Calculated properties

Formula	Symmetry	System	Functional	Result
rhombohedral PbSSeSn	R-3m, rhombohedral	(0001)-plane biaxial strain: -3%, cell clamped out of plane	r²SCAN	mean NN distance 2.911 Å; d_min(Sn–first shell) 2.864 Å; d_max from Sn to its first coordination shell 2.940 Å
orthorhombic HfO8TiZr2	Cmmm, orthorhombic	-	DD-PBE0	theoretical lowest direct band-gap energy E_dir 4.247 eV